Simulation summary

* monoclinic vanadium molybdenum sulfide (V₂MoS₆) (space group C2/m): DFT (r2SCAN) calculated bandgap 0.00 eV
* hexagonal intermetallic CaAu₂In (space group P6₃/mmc): r2SCAN+SOC calculated bandgap 0.00 eV
* trigonal intermetallic Au₃CuIn₂Sn₆ (space group P3̄m1): rev-vdW-DF2 calculated bandgap 0.00 eV
* hexagonal strontium gold indium germanide (Sr₃AuIn₃Ge₂) (space group P6̄2m), (101̄0) surface, thickness t = 19.6 Å: BLYP calculated bandgap 0.00 eV
* monoclinic MgGe₂O₅ (space group C2/c): hybrid DFT (HSE06) calculated bandgap 4.46 eV
* hexagonal BN, two-dimensional (2D) nanosheet, 1-layer: non-SCC DFTB+LJ (tight binding) calculated bandgap 3.95 eV; vs expt.: BN (hexagonal, P63/mmc): band gap 5.9 eV (monolayer, 298 K, approximate value)
* tetragonal scandium bismuth telluride (Sc₃BiTe₂) (space group I4/mmm), (001) surface, thickness t = 8.8 Å: DFT-PBEsol calculated bandgap 0.00 eV
* intermetallic TiTaMn, slab cut parallel to the (110) plane, thickness of about 11 Å, with substitution of the outermost Mn by Fe: hybrid DFT (HSE06) calculated bandgap 0.00 eV
* monoclinic calcium thallium bromide (CaTl₂Br₄) (space group C2/m): r2SCAN+SOC calculated bandgap 3.51 eV
* Sc4RhInGa2 (space group R-3m), (10-10) surface, 6.8 Å film: DFT-PBEsol calculated bandgap 0.00 eV
* Ti3Ga (space group Pm-3m), (111) surface, 9.2 Å film: HISS calculated bandgap 0.00 eV
* CrMn2Si (space group Fm-3m), (110) surface, 5.9 Å film: PBEsol+DMFT calculated bandgap 0.00 eV
* tetragonal intermetallic Ni₂AgCuIn₈ (space group P422): hybrid DFT (HSE06) calculated bandgap 0.00 eV
* hexagonal intermetallic ZrAuIn(112̄0) surface (space group P6₃mc), thickness t = 9.1 Å: DFT (r2SCAN) calculated bandgap 0.00 eV
* cubic intermetallic Ta₃Ag (space group Pm3̄n): hybrid DFT (HSE06) calculated bandgap 0.00 eV
* monoclinic intermetallic Au₇CdInGa₂ (space group C2): DFT (LDA) calculated bandgap 0.00 eV